5-atom Mn cluster on α-SiO2(101) (cristobalite) with a surface F density of 4.9 nm⁻², minimum-energy configuration found, non-reacted with the surface by DFT (PBEsol) (remark: the same calculation in r2SCAN+rVV10 missed its lab check; a much lower form may have been missed; rests on an intact structure that is metastable against reacting with the surface; a cluster changed between flat and heaped in this method; the flat form may be barely stable, or a saddle; the flat form isn't level) -> energy gain per atom on clustering of isolated adatoms (positive if clustering is favourable) 1.82 eV, energy cost of splitting off one atom as an isolated adatom 3.38 eV, Eb/n relative to isolated gas-phase atoms (positive = bound) 1.88 eV, energy required to break up into separate 3- and 2-atom clusters on the surface 3.53 eV